Computed values

We ran PBEsol ΔSCF on r2SCAN+rVV10 geometries on a surface Cu atom (bonded to 9 Cu, and to Al of the adsorbate; level with the adsorbate-free surface's top heavy atom; one of 2 alike) beside the adsorbed product of the step AlMe2(OiPr) → AlMe(OiPr)* + Me* on bare Cu(111) (coverage 1.14 per nm²) (remark: its lab check passed, but had no case like this; the product may have lower forms) and found that its EB(Cu 2p3/2) (EF = 0, calibrated to one experimental line) is 932.95 eV and its copper 2p3/2 core-electron binding energy shift (ΔCEBE) from the same level in the substrate is 0.14 eV.